- PtCuGaZn [F-43m], same cell size and shape as PtCuGaAl: r²SCAN mean nearest-neighbour distance 2.620 Å, average distance from the Zn site to its 8 nearest neighbors 2.620 Å
- Na3PSe4 [Pmn21], on the lattice of Ag3PSe4: PBEsol mean nearest-neighbour distance 2.426 Å, average distance from the Na site to its 6 nearest neighbors 2.952 Å
- VCoSi [Pnma], +5.4% shear strain between [100] and [010]: r²SCAN mean nearest-neighbour distance 2.282 Å, minimum first-shell coordination distance d_min of V 2.430 Å, longest center-to-vertex distance in the V coordination polyhedron 3.125 Å
- Ge3Si4C3 [R3m], +4.5% uniaxial strain along [11-20], other dimensions held: r²SCAN mean nearest-neighbour distance 1.997 Å, minimum first-shell coordination distance d_min of Si 1.893 Å, longest center-to-vertex distance in the Si coordination polyhedron 2.418 Å
- LiO2Br [P42/ncm], on the lattice of LiO2Cl: rev-vdW-DF2 mean nearest-neighbour distance 1.827 Å, average distance from the Br site to its 2 nearest neighbors 1.782 Å
- Sn2ZrO4 [P42/mbc], same cell size and shape as Sn2TiO4: HSE06 mean nearest-neighbour distance 2.069 Å, average distance from the Zr site to its 6 nearest neighbors 2.061 Å
- Nb4Mn [I4/m], on the lattice of V4Mn: r²SCAN mean nearest-neighbour distance 2.495 Å, average distance from the Nb site to its 14 nearest neighbors 2.710 Å
- Cd4LaZn [Pmma], on the lattice of Mg4LaZn: PBEsol mean nearest-neighbour distance 2.862 Å, average distance from the Cd site to the atoms in its nearest-neighbour shell 3.201 Å
- Hg2CdTe3 [I4/mmm], on the lattice of Hg2ZnTe3: r²SCAN mean nearest-neighbour distance 2.981 Å, average distance from the Cd site to its 6 nearest neighbors 2.981 Å
- MgSnSe2 [P-6m2], on the lattice of MgZnSe2: PBEsol mean nearest-neighbour distance 2.514 Å, average distance from the Sn site to its 5 nearest neighbors 2.638 Å
- TaTi2Se6 [C2/m], -3.6% biaxial (001) strain at constant perpendicular cell length: r2SCAN+D3(BJ) mean nearest-neighbour distance 2.531 Å, minimum first-shell coordination distance d_min of Ti 2.512 Å, longest center-to-vertex distance in the Ti coordination polyhedron 2.561 Å
- double perovskite LiLa2RuO6, uniaxial strain ∥ [100]: +2%, transverse dimensions constant: r²SCAN mean nearest-neighbour distance 2.064 Å, minimum first-shell coordination distance d_min of Ru 1.957 Å, longest center-to-vertex distance in the Ru coordination polyhedron 1.966 Å